First-principles data

Crystal	Space group	Case	Method	Remark	Result	expt.
tetragonal NbRu	-	-	DFT (r2SCAN)	-	density 10.21 g/cm3; cohesion energy 6.59 eV per atom; density of states at the Fermi energy 1.12 per eV per atom	-
BBeHf	P63/mmc	-	r²SCAN+rVV10	-	density 9.83 g/cm3; cohesion energy 6.28 eV per atom; density of states at the Fermi energy 0.314 per eV per atom	-
CaMg2O6Te	R3	-	DFT (r2SCAN)	-	density 4.55 g/cm3; energy relative to the most stable decomposition products 41 meV/atom; cohesion energy 4.88 eV per atom	-
PdSeO3	P21/m	-	r²SCAN+rVV10	-	average frequency-normalised phonon broadening at room temperature from r2SCAN including dispersion interactions 0.9 %; r2SCAN+rVV10 anisotropy ratio (max/min) of the lattice thermal conductivity at room temperature 3.4; mean free path above which phonons carry half of the heat at room temperature (Boltzmann transport, r²SCAN) 37.8 nm; average lattice thermal conductivity κ_L at room temperature without isotope scattering (Boltzmann transport equation, r2SCAN) 8.62 W m⁻¹ K⁻¹; Γ_4ph/Γ_total of heat-carrying phonons at room temperature (r2SCAN, BTE) 8 %; maximum over directions of the lattice thermal conductivity (LTC) at room temperature using r²SCAN with a dispersion correction 11.4 W m⁻¹ K⁻¹	-
F6TiTl2	P-3m1	gap: HSE06, wavelength: 225, thickness: 500	r²SCAN+rVV10	-	calculated Kane energy at the minimum direct band gap 0.33 eV	-
potassium fluoroselenite	Pc	-	hybrid DFT (HSE06)	-	calculated energy band gap 4.0 eV	-
FO7Ta3	Cmmm	-	r²SCAN+rVV10	-	ΔH_f -3.2 eV per atom	-
BIrRa	Cmce	-	DFT (r2SCAN)	-	ΔH_f -0.4 eV per atom	-
Ba2HfSe4	I4/mmm	-	DFT (r2SCAN)	-	calculated energy band gap 0.8 eV	-
F3H2NZn2	Pc	-	r²SCAN+rVV10	-	volume per atom 10 Å³ per atom	-
IrScY	Pnma	-	r²SCAN, from the Fermi surface	-	average Drude plasma frequency 2.03 eV	-
FO6STc	P21/c	-	r²SCAN+rVV10 with independent particles and HSE06's gap, at 589 nm	-	double refraction at 589 nm (if that is longer than the direct-gap wavelength) 0.328; real part of the refractive index at 589 nm (provided the direct gap exceeds the photon energy) 1.99	-
Ba2O8Si2Zr	P-3	-	DFT (r2SCAN)	-	density 4.20 g/cm3; energy relative to the most stable decomposition products 60 meV/atom; cohesion energy 6.52 eV per atom	-
BrF3Ti	Cmc21	-	hybrid DFT (HSE06)	-	calculated minimum vertical gap between the valence and conduction bands 3.04 eV	-
BrCs4N9	P42/mmc	-	hybrid DFT (HSE06)	-	calculated energy band gap 5.2 eV	-
Ba2H4Pd	I4/mmm	-	DFT (r2SCAN)	-	ΔH_f -0.6 eV per atom	-
In3Li3Mo2O12	R3	-	DFT (r2SCAN)	-	magnetic moment per atom 0.0 μ_B/atom	-
RaSi	Cmcm	-	phonons alone in PBEsol, at 300 K	-	electron MFP at room temperature 8.9 nm	-
ScRuSb	R-3m	-	DFT (r2SCAN)	the magnetic order is undecided	magnetic moment per atom 0.1 μ_B/atom	-
thallium indium disulfide	I-42d	-	DFT (r2SCAN)	-	density 5.57 g/cm3; energy relative to the most stable decomposition products 43 meV/atom; cohesion energy 3.25 eV per atom	-
Pb2SBr2	P-3m1	-	r²SCAN+rVV10	-	lowest zone-center optical phonon frequency 40 1/cm; ω_max(Γ) with LO–TO splitting 235 1/cm; average polar-mode frequency ⟨ω⟩ 63 1/cm	-
SmInSe2	R-3m	-	hybrid DFT (HSE06)	4f levels left out	calculated energy band gap 1.0 eV	-
bütschliite C2CaK2O6	-	-	DFT (r2SCAN)	-	density 2.63 g/cm3; energy relative to the most stable decomposition products -18 meV/atom; cohesion energy 5.45 eV per atom	density 2.61 g/cm³ (bütschliite, X-ray density)
Ba2BiHg	Fm-3m	-	r²SCAN+rVV10	-	magnetic moment per atom 0.0 μ_B/atom	-